First-principles data

crystal	space group	case	theory	computed occupied-unoccupied gap [eV]
YSc2Al3N6	P-3m1	Hf at the Sc position, substitution level 1/8	DFT (PBEsol)	0.000
Sn4Ge4BSi15	Cm	-	HSE06 hybrid DFT	0.000
NaTbS2	R-3m	neutral Tb vacancy, 28-atom host supercell	DFT (PBEsol)	0.000
Hg3Zn5S4Te4	Pm	Sb substituting for Te (site 4 of 4), 1 in 8	DFT-LDA	0.000